Calculated properties

With HISS+SOC, we obtain for a (0 1 0)-oriented surface of Ba1 Bi1 Ge1 Pt2 (space group P2_1/m, No. 11) (7.0-Å-thick slab) a work function of 3.53 eV.

Calculations on a (1 0 0)-oriented surface of Ca1 La2 N4 Th1 (space group I4/mmm, No. 139) (12.8-Å-thick slab) with r2SCAN+D4 yield a theoretical band gap of 1.14 eV.

Calculations on As3 La1 Sb3 Y5 (space group Cm, No. 8) with r2SCAN yield a density of states within about 0.4 eV of the Fermi level of 0.114 states/eV per atom and an energy of mixing from LaY5Sb6 and LaY5As6 in the C2/m structure of 31.63 meV/atom.

Calculations on a (1 0 0)-oriented surface of S4 Se1 Sr5 (space group C2/m, No. 12) (6.1-Å-thick slab) with r2SCAN+D3(BJ)-ATM yield an ionization potential of 3.59 eV.

With PBEsol, we obtain for As1 Bi1 Cu6 S8 (space group F-43m, No. 216) an energy of formation of -0.23 eV per atom.

Calculations on Ba2AuCu (space group Amm2) with SCAN+rVV10 yield a theoretical band gap of 0.00 eV.

With HSE06, we obtain for Ag substituting for Cd in CdSnGe2O7 (space group Imma) (1 in 4) (remark: doubtful: the cell's symmetry or starting geometry may have kept it from a lower structure) a theoretical widest gap near the Fermi level of 1.847 eV and a theoretical gap between filled and empty levels of 1.847 eV.

With mBEEF, we obtain for Cd substituting for La in Ba2LaTaO6 (space group R-3) (1 in 4) a largest spin moment on one atom of 0.073 μB.

Calculations on a (1 1 1)-oriented surface of Cu3Au-type Mn3Sb (4.3-Å-thick slab) with rev-vdW-DF2 yield a density of states within about 0.2 eV of the Fermi level of 1.145 states/eV per atom, a spin polarisation near the Fermi level of -39.92 % and a largest spin moment on one atom of 3.053 μB.

With LDA, we obtain for a (11-20) film of CaLa2P (about 8 Å thick (on the ordered crystal's own axes), with Mg for the outermost Ca) a density of states within about 0.2 eV of the Fermi level of 1.261 states/eV per atom.

Calculations on a nanosheet of GeP (germanium phosphide) with PBEsol yield a theoretical widest gap near the Fermi level of 1.280 eV and a theoretical gap between filled and empty levels of 1.280 eV.

With r2SCAN, we obtain for In1 Pt2 Sr1 Zn1 (space group I-4m2, No. 119) a density of states within about 0.4 eV of the Fermi level of 0.411 states/eV per atom.

Calculations on Pb substituting for Pd in PdTe5 (space group P2/m) (1 in 4) with vdW-DF3-opt1 yield a density of states within about 0.4 eV of the Fermi level of 0.496 states/eV per atom.

Calculations on Y6CSe5 (space group C2/m) with r2SCAN yield a lattice constant a of 6.961 Å, a lattice constant b of 12.03 Å, a lattice constant c of 6.945 Å, a density of 5.696 g/cm³, a mean distance to the nearest neighbour of 2.666 Å and a β of the conventional cell of 109.4 °.

With WC, we obtain for the Zn_Al defect in Al2 Ca1 Mg1 Pt2 (space group P-3m1, No. 164) (1/12 substitution) (remark: doubtful) a density of states within about 0.4 eV of the Fermi level of 0.386 states/eV per atom.

Calculations on Al2 As5 Ga4 P1 (space group Pm, No. 6) with PBEsol yield a theoretical widest gap near the Fermi level of 1.071 eV and a theoretical gap between filled and empty levels of 1.071 eV.

Calculations on the Pb_Ru defect in CsCl-type VRu (1/16 substitution) with PBEsol yield a substitution energy of 2.87 eV.

With r2SCAN, we obtain for a neutral Sb-on-Ag antisite (site 5 of 6) in Ag11CuSn3Sb (space group Pmm2) (32-atom cell) a density of states within about 0.4 eV of the Fermi level of 0.260 states/eV per atom.

With PBEsol, we obtain for a (1 1 0)-oriented surface of Al1 Ru3 Ta4 (space group P4/mmm, No. 123) (6.3-Å-thick slab) a surface energy of 2.32 J/m².

With LDA, we obtain for Ba2 Ir3 O9 (space group I23, No. 197) a density of states within about 0.4 eV of the Fermi level of 0.544 states/eV per atom.

Calculations on the (010) surface of Mg5CdS6 (space group C2/m) (11.1 Å film) with WC yield an ionization potential of 4.74 eV.

Calculations on Ca1 Nb1 O8 V1 Zr1 (space group I-4m2, No. 119) with HSE06 yield a theoretical band gap of 4.53 eV.

With PBEsol, we obtain for F substituting for N in CuBC4N4 (space group P-43m) (1 in 16) a lattice constant a of 5.374 Å, a mean distance from the doped site to its nearest neighbour of 1.313 Å and a change in volume per atom of 0.179 %.

Calculations on the Au_Pb defect (site 3 of 5) in Cd1 Pb5 Se3 Te3 (space group Pmm2, No. 25) (1/10 substitution) with r2SCAN yield a substitution energy of 1.69 eV.

With SG4, we obtain for Na substituting for Ca in CaHfPd6 (space group P4/mmm) (1 in 4) a density of states within about 0.4 eV of the Fermi level of 0.694 states/eV per atom.

With LDA, we obtain for the Nb_S defect in Ba1 Mg1 O8 S2 (space group R-3, No. 148) (1/8 substitution) a net spin moment of the cell of 1 μB and a largest spin moment on one atom of 0.166 μB.

Calculations on the neutral Te_Se defect in a sheet of As2 Se1 Te2 (60-site supercell) with LDA yield an electron affinity of 4.25 eV.

Calculations on a (0 0 1)-oriented surface of As2 Pd4 Sc1 (space group P4_2/mnm, No. 136) (10.0-Å-thick slab) with PBEsol yield a theoretical band gap of 0.00 eV.

Calculations on P substituting for Si in GeSiC (space group I-4m2) (1 in 10) with PET-MAD-S 1.6 (machine-learned potential) yield a substitution energy of 1.06 eV.

With optB86b-vdW, we obtain for the (100) surface of YTaAl (space group P4/nmm) (10.1 Å film) a work function of 3.71 eV.

With r2SCAN+SOC, we obtain for Mo3 Nb2 Ti1 (space group Amm2, No. 38) a density of states within about 0.2 eV of the Fermi level of 0.961 states/eV per atom.

With r2SCAN, we obtain for a (1 1 0)-oriented surface of Ni5 Sc4 Zn1 (space group P4/mmm, No. 123) (8.8-Å-thick slab) a mean distance to the nearest neighbour of 2.547 Å, a distance between the film's outermost nuclei of 6.872 Å and a shortest distance between two atoms of 2.403 Å.